Simulation summary

Formula, System, Theory, Remark, "Adsorption Gibbs free energy ΔG_ads(T, p) at T = 200 °C and p = 10 Pa, harmonic approximation [eV]", "Adsorption Gibbs free energy ΔG_ads(T, p) at T = 300 °C and p = 10 Pa, harmonic approximation [eV]", "Adsorption Gibbs free energy ΔG_ads(T, p) at T = 400 °C and p = 10 Pa, harmonic approximation [eV]"
N2* on Si-terminated Mo5Si3(110), -, optB88-vdW//rev-vdW-DF2, the same calculation in rev-vdW-DF2 missed its lab check on binding energies, 0.62, 0.84, 1.06
IrF4_ads on iridium (111), -, rev-vdW-DF2, this method missed its lab check on binding energies, -1.37, -1.10, -0.84
TaF3* on Al-terminated Al3Ta(110), -, RPBE//rev-vdW-DF2, the same calculation in rev-vdW-DF2 missed its lab check on binding energies, -1.02, -0.75, -0.48
SiHF3_ads on ruthenium (0001), -, optB88-vdW//rev-vdW-DF2, the same calculation in rev-vdW-DF2 missed its lab check on binding energies, 0.80, 1.02, 1.22
AlH(CH3)F adsorbed on Al-terminated γ-TiAl(110), -, rev-vdW-DF2, this method missed its lab check on binding energies, -0.54, -0.28, -0.01
Al(CH3)3_ads on molybdenum (321), -, optB88-vdW//rev-vdW-DF2, "the same calculation in rev-vdW-DF2 missed its lab check on binding energies; some starts fell apart, so it may be short-lived", -1.00, -0.72, -0.44
SiH3F_ads on tungsten (110), -, optB88-vdW//rev-vdW-DF2, the same calculation in rev-vdW-DF2 missed its lab check on binding energies, -1.29, -1.04, -0.79
AlH2(acac)* on Rh(111), acac: acetylacetonate, optB88-vdW//rev-vdW-DF2, "the same calculation in rev-vdW-DF2 missed its lab check on binding energies; some starts fell apart, so it may be short-lived", -0.99, -0.68, -0.38
MeCpH adsorbed on Al/Sc-terminated Al3Sc(111), MeCpH: 1-methylcyclopentadiene, rev-vdW-DF2, this method missed its lab check on binding energies, 0.11, 0.39, 0.67
Mo(CO)6 adsorbed on Si-terminated hexagonal MoSi2(10-11), -, r2SCAN+rVV10//rev-vdW-DF2, the same calculation in rev-vdW-DF2 missed its lab check on binding energies, 0.79, 1.04, 1.28
SiH3N(C(CH3)(NCH3))(CH3) on Si-terminated CoSi2(111), -, rev-vdW-DF2, this method missed its lab check on binding energies, 0.42, 0.73, 1.03
Si3H8 adsorbate on the silicon-terminated (112) face of tetragonal-phase WSi2, -, optB88-vdW//rev-vdW-DF2, the same calculation in rev-vdW-DF2 missed its lab check on binding energies, 0.59, 0.83, 1.07
cyclo[CH2CH2CH2CH2CH2] adsorbed on Si-terminated C49-TiSi2(021) (axes a < c < b), -, optB88-vdW//rev-vdW-DF2, the same calculation in rev-vdW-DF2 missed its lab check on binding energies, 0.66, 0.89, 1.11
NiCp2 adsorbed on Si-terminated NiSi2(111), -, optB88-vdW//rev-vdW-DF2, the same calculation in rev-vdW-DF2 missed its lab check on binding energies, 0.22, 0.51, 0.81
Al(CH3)I2_ads on copper (111), -, optB88-vdW//rev-vdW-DF2, the same calculation in rev-vdW-DF2 missed its lab check on binding energies, -0.87, -0.61, -0.35
CH3C(CH3)NH adsorbed on the Co/Si termination of CoSi(100), -, r2SCAN+rVV10//rev-vdW-DF2, the same calculation in rev-vdW-DF2 missed its lab check on binding energies; the slab's lower magnetic state isn't used, -0.52, -0.23, 0.06